We ran HSE06 ΔSCF on r2SCAN+rVV10 geometries on an O atom (in a molecule with no bond to the surface; bonded to C and Si; one of 3 alike) of intact adsorbed (3-aminopropyl)triethoxysilane on am-SiO2 with a surface concentration of 4.1 Si-CH3 moieties per nm² (adsorbed at a surface density of 0.69 × 10¹⁴ per cm²) (remark: not checked against measurements; one small patch, and a learned potential made the glass) and found that its core-level O 1s binding-energy shift (relative to O bonded to C and Si in gaseous APTES) is -0.31 eV.
We ran r2SCAN ΔSCF on a hydroxyl's O at interstitial H (charge +1) in InGaZnO4 in a low-density amorphous state at 5.24 g/cm³ (remark: a learned potential made the glass; without the cell's charged background, about 0.2 eV higher per unit of positive charge; some sites aren't minima in HSE06; some sites include a lasting rearrangement of the glass) and found that its O 1s core-level shift (CLS) from the mean O 1s binding energy of the defect-free film, averaged over the 3 sites with 1 In and 1 Ga nearest neighbours is 1.65 eV, its O 1s BE shift vs. the defect-free film's O mean (average of the 3 sites with 1 In, 1 Ga, and 1 Zn nearest neighbors) is 2.01 eV and its O 1s core-level shift (CLS) from the mean O 1s binding energy of the defect-free film, averaged over the 3 sites with 1 In and 2 Zn nearest neighbours is 2.08 eV.
We ran HSE06 ΔSCF on HSE06+D3(BJ) geometries on an O atom (bonded to 3 Hf at 2.00 to 2.11 Å; 3.8 Å from the defect's centre; 4.4 Å into the amorphous HfO2 from the interface) at an O dangling bond (backed by three Hf) (charge -1; 2.0 Å into the amorphous HfO2 from the interface) in a stack of amorphous HfO2 on single-layer WS2 (remark: atoms' shifts narrowly missed their lab check; one small model of the interface) and found that its O 1s BE shift vs. the same atom without the defect is -0.33 eV.
We ran PBEsol ΔSCF on HSE06 geometries on an O atom (bonded to 3 Al at 1.76 to 1.93 Å; 4.4 Å from the defect's centre; 1.4 Å into the amorphous Al2O3 from the interface at the N face (000-1) of Al0.25Ga0.75N) at an O vacancy (charge +2; 1.1 Å into the amorphous Al2O3 from the interface at the N face (000-1) of Al0.25Ga0.75N) in a stack of Al2O3-on-Al0.25Ga0.75N heterostructure with (0001) substrate orientation (remark: atoms' shifts narrowly missed their lab check; one small model of the interface; the glass has partly ordered; includes a wider rearrangement of the stack; not converged with the cell's size) and found that its core-level shift (CLS) of O 1s from its mean binding energy inside the pristine (defect-free) amorphous Al2O3 is 0.28 eV and its oxygen 1s chemical shift excluding final-state screening, referred to the average photoemission line inside the amorphous Al2O3 film without the defect is 0.39 eV.
We ran LAK ΔSCF on r2SCAN geometries on an O atom (neighbours Zn at 1.90 Å (which has 3 O), Zn at 1.90 Å (4 O), In at 2.06 Å (6 O); 3.2 Å from the defect) at an O vacancy holding one H (charge -1; as H on metal; the missing O was bonded to 1 In, 1 Ga and 1 Zn; nearest metals In at 1.7 Å, In at 2.0 Å, In at 2.3 Å, Zn at 2.3 Å and Zn at 3.7 Å) in amorphous phase of In-Ga-Zn-O with 5:1:6 cation stoichiometry (remark: not checked against measurements; a learned potential made the glass; the structure isn't a minimum in HSE06; metals trap two of the electrons, and in HSE06 such forms are almost never as stable as charge +1; without the cell's charged background, about 0.2 eV higher per unit of positive charge) and found that its O 1s BE shift vs. mean O BE of the defect-free film is -0.37 eV.
We ran r2SCAN ΔSCF on an O atom (neighbours Ga at 1.82 Å (which has 4 O), Ga at 1.93 Å (4 O), In at 2.08 Å (5 O); 2.7 Å from the defect) at an O vacancy (charge +2; the missing O was bonded to 2 In and 1 Ga; nearest metals In at 2.0 Å, In at 2.4 Å, Ga at 2.6 Å, Ga at 3.0 Å and Ga at 3.4 Å) in amorphous phase of In-Ga-Zn-O with 3:2:1 cation stoichiometry (remark: not checked against measurements; a learned potential made the glass; without the cell's charged background, about 0.2 eV higher per unit of positive charge) and found that its O 1s BE shift vs. mean O BE of the defect-free film is 0.80 eV.
When an O atom (bonded to 3 Hf at 1.96 to 2.19 Å; 2.3 Å from the defect's centre; 1.7 Å into the amorphous HfO2 from the interface) at an O vacancy (charge +2; 2.1 Å into the amorphous HfO2 from the interface) in a stack of amorphous HfO2 on single-layer MoS2 is calculated with HSE06 ΔSCF on HSE06+D3(BJ) geometries (remark: atoms' shifts narrowly missed their lab check; one small model of the interface), the O 1s BE shift vs. the same atom without the defect is 1.10 eV.
We ran r2SCAN ΔSCF on r2SCAN+rVV10 geometries on an O atom (bonded to H and C; donating an H bond to O) of intact adsorbed hexafluoroacetylacetone (enol) on Ru(0001), with a quarter layer of O in hcp hollows (2×2) (coverage 0.99 per nm²) (remark: not checked against measurements) and found that its core-level O 1s binding-energy shift (relative to O bonded to H and C in gaseous Hhfac, after adding the adsorbate-free surface's work function) is -2.29 eV, its initial-state part of the O 1s shift (relative to O bonded to H and C in gaseous Hhfac, after adding the adsorbate-free surface's work function) is -0.10 eV and its final-state (screening) part of the O 1s shift (relative to O bonded to H and C in gaseous Hhfac, after adding the adsorbate-free surface's work function) is -2.19 eV.
We ran HSE06 ΔSCF on r2SCAN geometries on an O atom (of a hydroxyl; neighbours Ga at 1.87 Å (which has 4 O), In at 2.17 Å (6 O); H at 1.016 Å; 1.02 Å from the defect) at interstitial H (charge +1; as a hydroxyl; nearest metals Ga at 2.3 Å, In at 2.5 Å, Ga at 2.7 Å, Ga at 2.8 Å and In at 3.1 Å) in a-InGaO (In:Ga = 1:2) (remark: a learned potential made the glass; without the cell's charged background, about 0.2 eV higher per unit of positive charge) and found that its O 1s BE shift vs. mean O BE of the defect-free film is 1.17 eV.
When an O atom (bonded to 2 Si at 1.61 Å with an angle of 123°; 3.5 Å from the defect's centre; 0.4 Å into the amorphous SiO2 from the interface) at a Si dangling bond (backed by three Si, a centre of the Pb family) (charge +1; 2.6 Å into the Si from the interface) in a stack of SiO2 on Si(110) (model 2) is calculated with PBEsol ΔSCF on HSE06 geometries (remark: atoms' shifts narrowly missed their lab check; one small model of the interface), the core-level shift (CLS) of O 1s from its mean binding energy inside the pristine (defect-free) amorphous SiO2 is -0.67 eV, the oxygen 1s chemical shift excluding final-state screening, referred to the average photoemission line inside the amorphous SiO2 film without the defect is 0.29 eV and the final-state shift ΔE_FS(O 1s) vs. the mean line inside a-SiO2 without the defect is -0.96 eV.
When an O atom (bonded to H and C; donating an H bond to O) of intact adsorbed HCOOH on clean anatase TiO2(101) (adsorbed at a surface density of 0.86 × 10¹⁴ per cm²) is calculated with PBEsol ΔSCF on r2SCAN+rVV10 geometries (remark: not checked against measurements), the ΔBE(O 1s) vs. O bonded to H and C in HCOOH(g) is -1.65 eV.
When an O atom (of a hydroxyl; neighbours In at 2.20 Å (which has 6 O), In at 2.27 Å (6 O), In at 2.37 Å (5 O); H at 0.977 Å; 0.98 Å from the defect) at interstitial H (charge +1; as a hydroxyl; nearest metals In at 2.5 Å, In at 2.7 Å, In at 2.7 Å, In at 2.9 Å and In at 3.2 Å) in amorphous In-Ga oxide (In:Ga = 3:1) is calculated with r2SCAN ΔSCF (remark: a learned potential made the glass; without the cell's charged background, about 0.2 eV higher per unit of positive charge), the O 1s BE shift vs. mean O BE of the defect-free film is 1.74 eV.